First-principles data

La3 O6 Sc1 in No. 38, (010)-oriented surface, t_film = 4.7 Å | r2SCAN+D3(BJ) | conduction band minimum below the vacuum level 2.44 eV
Hf1 S7 Se1 Sn3 in No. 160, v_{S}^0 defect (site 1 of 3), 24-atom supercell | DFT-r2SCAN | mean outward relaxation of the nearest neighbours around the defect 0.143 Å | maximum change in position of a host atom 0.507 Å
Al1 Ba1 Ga1 in No. 187, (11-20)-oriented surface, t_film = 8.9 Å | vdW-DF-C09 (remark: doubtful) | average DOS within approximately ±0.2 eV of the Fermi level 0.563 states/eV per atom
NiAs-type PtSn in No. 194, Fe_{Pt} defect, 1 in every 16 substituted | vdW-DF-cx (remark: doubtful: it includes the strain energy of another functional's geometry) | ΔE_sub 1.46 eV
Ga1 Pt1 Zr1 in No. 194, v_{Pt}^0 defect, 36-atom supercell, elemental reference states | PET-MAD-S 1.6 (machine-learned potential) | formation energy 2.46 eV
C3 Ta2 Ti1 V1 in No. 160 | DFT-PBEsol | average DOS within approximately ±0.4 eV of the Fermi level 0.543 states/eV per atom
Li2 O1 in No. 136, (001)-oriented surface, t_film = 13.8 Å | mTASK | VBM depth below vacuum 4.67 eV
TiPdNiAu in I-4m2, (100) surface, 9.6 Å film | DFT-PBEsol | surface formation energy 2.23 J/m²